DFT results

γ-TeO2 [P212121], Ga substituting for Te, 1 in 8 by HSEsol => computed maximum gap around the Fermi energy 1.841 eV, computed HOMO-LUMO gap 0.990 eV, total magnetic moment per cell 1 Bohr magnetons, largest local magnetic moment (spin contribution) 0.168 Bohr magnetons; vs lab value: undoped TeO2 (P41212): optical gap 3.5 eV
Ti₂Sn₃S₁₀ [P-3m1], neutral S antisite on the Sn site (site 2 of 2), 45-atom cell by r2SCAN+D3(BJ) => computed maximum gap around the Fermi energy 0.583 eV, computed HOMO-LUMO gap 0.583 eV
2H-CuAlO₂ [P6₃/mmc], Al-site Pb, 12.5% Pb by HSE06 (remark: doubtful) => computed maximum gap around the Fermi energy 0.626 eV, total magnetic moment per cell 0.500 Bohr magnetons, largest local magnetic moment (spin contribution) 0.141 Bohr magnetons
ordered W₀.₂Mo₀.₈S₀.₈Se₁.₂, Se-site Te (site 1 of 6) in a sheet, 1 in 12 by HISS => computed maximum gap around the Fermi energy 2.095 eV, computed HOMO-LUMO gap 2.095 eV
wurtzite MgSe, Se-site Bi, 1 in 36 by HSE06 => computed maximum gap around the Fermi energy 1.374 eV, total magnetic moment per cell 1 Bohr magnetons, largest local magnetic moment (spin contribution) 0.346 Bohr magnetons; vs lab value: undoped MgSe (zinc blende, F-43m): band gap 4.05 eV (300 K)
Mg₂SiO₄ [I-42d], O-site Se, 1 in 24 by HISS => computed maximum gap around the Fermi energy 5.101 eV, computed HOMO-LUMO gap 5.101 eV; vs lab value: undoped Mg2SiO4 (forsterite, Pnma): band gap 8.4 eV (single crystal)
ordered Sc₀.₂₅Al₀.₇₅N [P3m1], Al-site Si (site 4 of 6), 1 in 18 by r2SCAN => computed maximum gap around the Fermi energy 3.039 eV, computed HOMO-LUMO gap 0.000 eV
Pb₃SnSe₂Te₂ [R3m] by HSE06 => computed maximum gap around the Fermi energy 0.749 eV, computed HOMO-LUMO gap 0.749 eV
KNbO3 [Fd-3m], Cs substituting for K, 1 in 8 by HSE06 => computed maximum gap around the Fermi energy 4.610 eV, computed HOMO-LUMO gap 4.610 eV
Y₂ScAlO₆ [C2/m], O-site S (3-fold site), 1 in 36 by r2SCAN+D3(BJ)-ATM => computed maximum gap around the Fermi energy 4.440 eV, computed HOMO-LUMO gap 4.440 eV
In2Ga2STe5 [Cm] by HSE06 => computed maximum gap around the Fermi energy 0.622 eV, computed HOMO-LUMO gap 0.622 eV
RbFeS₂O₈ [P-3], O-site Cl (4-fold site), 1 in 24 by r2SCAN (remark: not the ground state) => computed maximum gap around the Fermi energy 1.970 eV, computed HOMO-LUMO gap 0.000 eV
Ag2ZnSnS4 [I-42m], Mn substituting for Ag, 1 in 8 by r2SCAN (remark: doubtful: the moment doesn't fit the electron count, so bands are partly filled on this k-mesh) => computed maximum gap around the Fermi energy 0.476 eV, computed HOMO-LUMO gap 0.000 eV
hexagonal Ga2S3 [P61], Te substituting for Ga (site 1 of 2), 1 in 12 by HSE06 => computed maximum gap around the Fermi energy 0.952 eV, computed HOMO-LUMO gap 0.000 eV; vs lab value: undoped Ga2S3 (Cc): band gap 2.8 eV
SrPb3S4 [Cmmm], Sb substituting for S (next to 5 Pb and 1 Sr), 1 in 16 by vdW-DF2 => computed maximum gap around the Fermi energy 0.787 eV, computed HOMO-LUMO gap 0.000 eV
ordered Ga₀.₂Al₀.₈P₀.₄Sb₀.₆ [Imm2], neutral Sb-site vacancy (next to 4 Al), 30-atom cell by PBEsol (remark: doubtful: the moment doesn't fit the electron count, so bands are partly filled on this k-mesh) => computed maximum gap around the Fermi energy 0.233 eV, computed HOMO-LUMO gap 0.000 eV
MgV₂O₆ [C2/m], O-site Se (5-fold site), 1 in 36 by LDA+U => computed maximum gap around the Fermi energy 1.679 eV, computed HOMO-LUMO gap 1.679 eV
BaZnS2O8 [P-3], neutral S vacancy, 36-atom cell by vdW-DF-C09 (remark: doubtful) => computed maximum gap around the Fermi energy 2.577 eV
ZnN₆ [P1] by r2SCAN+D4 => computed maximum gap around the Fermi energy 3.899 eV, computed HOMO-LUMO gap 3.899 eV
ordered Sc₀.₅In₀.₅N [C2/c], In-site Cd, 1 in 8 by PBEsol => computed maximum gap around the Fermi energy 1.629 eV, computed HOMO-LUMO gap 0.000 eV
MnB₄O₇ [Cmcm], B-site Sn (site 1 of 2), 1 in 16 by HSE06 => computed maximum gap around the Fermi energy 2.158 eV, computed HOMO-LUMO gap 1.748 eV, total magnetic moment per cell 19 Bohr magnetons, largest local magnetic moment (spin contribution) 4.614 Bohr magnetons
CaB₂S₄ [Cccm], Ca-site Sc, 1 in 6 by r2SCAN => computed maximum gap around the Fermi energy 2.005 eV, computed HOMO-LUMO gap 0.260 eV
YSc₃Al₂N₆ [P-3m1] by r2SCAN0 => computed maximum gap around the Fermi energy 2.329 eV, computed HOMO-LUMO gap 2.329 eV
Cd₂ZnS₂Se [P3m1] by r2SCAN => computed maximum gap around the Fermi energy 1.114 eV, computed HOMO-LUMO gap 1.114 eV